Calculated properties

Q: What does r²SCAN on r²SCAN+rVV10 geometries give for a surface O atom (bonded to 3 Hf; 2.5 Å below the surface's top heavy atom; one of 3 alike) of pristine (1̄11) facet of m-HfO₂?
A: The net Bader charge of the oxygen atom in the ground state is -1.29 e and the Bader atomic charge q(O) in the core-hole final state, hole charge counted is -0.79 e.

Task: estimate the r²SCAN on r²SCAN+rVV10 geometries result for a surface O atom (bonded to 2 Si, and to Hf of the adsorbate; 1.4 Å below the adsorbate-free surface's top heavy atom; one of 2 alike) beside intact adsorbed HfF4 on amorphous SiO₂ surface with Si-CH₃ species at an areal density of 4.1 nm⁻² (coverage 0.69 per nm²) (remark: one small patch, and a learned potential made the glass).
Answer: net Bader charge of the oxygen atom in the ground state -1.61 e, Bader atomic charge q(O) in the core-hole final state, hole charge counted -0.93 e and range (max − min) of O 1s shifts over like atoms in the initial-state approximation 0.18 eV

Q: What does DFT (r2SCAN) give for a Ga_Al-Oᵢ pair in alpha-Al₂O₃ (charge -2)?
A: The O Bader charge averaged over 2 atoms located 4.4 Å from the center of the defect is -1.64 e, the Bader atomic charge at a single O site (distance to defect centre: 5.7 Å) is -1.67 e and the Bader atomic charge at a single O site (distance to defect centre: 5.9 Å) is -1.67 e.